Crystal; System; Method; Remark; Preferred charge state for a Fermi level at the valence band top of amorphous HfO2 [e]; Stable defect charge for the Fermi level at the bottom of the conduction band of amorphous HfO2 [e]
single oxygen vacancy with 2 extra H near the amorphous HfO2/amorphous SiO2 heterointerface (model 2); 1.0 angstroms inside the HfO2 (amorphous) from interface 1; HSE06; "one site in one model; shallow levels aren't counted; the passivant doesn't stay bonded at the defect; a nearby site is lower; a lower state of another sort isn't counted"; 4; 0.00
interstitial-type O defect near the boundary of non-crystalline HfO2 on non-crystalline Al2O3; 0.9 Å into the amorphous HfO2 from interface 1, bonded to 1 Hf + 1 O at charge +2, bonded to 2 Al + 1 Hf at charge -2; HSE06; "one site in one model; shallow levels aren't counted; includes a wider rearrangement of the stack; its depth differs with its charge"; 2; -2